Calculations on the reaction O-Ge(OMe)3* + H2O → O-Ge(OH)(OMe)2* + MeOH (co-reactant's ligand exchange; following O-H* + Ge(OMe)4 → O-Ge(OMe)3* + MeOH; the grafted Ge is bonded to one O of the surface) on α-cristobalite SiO₂(101) slab with 4.9 single Si–OH groups per square nanometer of surface (in-plane supercell area of 1.63 nm²) with HSE06-D3(BJ)//r2SCAN+rVV10 with a ωB97M-V cluster correction (remark: not checked against measurements) yield an adsorption energy before reaction (negative if bound) of -0.75 eV, a reaction energy (from the separated reactants to the separated products) of 0.15 eV, a reaction energy (from the separated reactants to the adsorbed products, before desorption) of -0.61 eV and a desorption energy of the gaseous product of 0.76 eV.
With HSE06-D3(BJ)//r2SCAN+rVV10 with a ωB97M-V cluster correction, we obtain for the etch step (*Si)(*SiH)2SiH + I(g) → (*Si)(*SiH)2Si• + HI(g) (I• taking H) on Si(110) surface with each topmost Si atom bonded to one H atom (simulation cell of 1.25 nm²) (remark: not checked against measurements; without the halogen atom's spin-orbit coupling) an adsorption energy before reaction (negative if bound) of -0.30 eV and a reaction energy (from the separated reactants to the separated products) of 0.25 eV.